Simulation summary

InAu3Cl6 in R-3 by HSEsol → calculated E_gap 3.5 eV
BeCuLiS2 in Fdd2 by r²SCANh → net magnetic moment μ 0.0 μ_B/atom
Tl6Au5Te6 in P-1 by r²SCAN+rVV10 → V/N 30 Å3/atom
Hf2BiCsO6 in Pmm2 by DFT-r2SCAN → net magnetic moment μ 0.0 μ_B/atom